Computed values

Calculations on a vacancy of N next to interstitial H in wurtzite GaN (P63mc) (charge +1, spin 1/2, about Cs symmetry, nucleus: Ga with 1 H at 1.79 Å and 3 N at 1.90 to 1.91 Å, 3.46 Å from the atom with the most spin) with PBEsol on HSE06 geometries (remark: this charge is never the stable one) yield a quadrupole coupling eQVzz/h of ⁶⁹Ga of 52.7 MHz and a net spin on the atom (in its Voronoi cell) of 0.017 electrons.

With r2SCAN on HSE06 geometries, we obtain for the Ni_{Ga} defect in monoclinic gallium oxide (charge 0, spin 1/2, on the Ga site with 6 O at a mean 2.00 Å, about C1 symmetry, nucleus: Ga with 4 O at 1.81 to 1.87 Å, 3.37 Å from the atom with the most spin) a quadrupole coupling eQVzz/h of ⁶⁹Ga of -17.2 MHz and a net spin on the atom (in its Voronoi cell) of 0.004 electrons.

With DD-PBE0 on HSE06 geometries, we obtain for the Mn_{Ga} defect in IGZO (P2/m) (Ga and Zn ordered in rows, charge +2, spin 1, about Cs symmetry, nucleus: Ga with 5 O at 1.85 to 2.09 Å, 3.35 Å from the atom with the most spin, mean of 2 alike) a quadrupole coupling eQVzz/h of ⁶⁹Ga of 31.1 MHz and a net spin on the atom (in its Voronoi cell) of 0.001 electrons.